| formula | functional | remark | length of the breaking Rh-C bond in the transition state [Å] | q_ads(TS), net Bader charge [e] | zero-point energy contribution to the forward activation barrier [eV] |
|---|---|---|---|---|---|
| surface reaction Rh(cyclo[C(CH₂)CHCHCHCH])_ads → Rh_ads + cyclo[C(CH₂)CHCHCHCH]_ads on Rh(111) | rev-vdW-DF2 | the saddle has no imaginary mode on a rigid slab | 2.41 | -0.21 | -0.02 |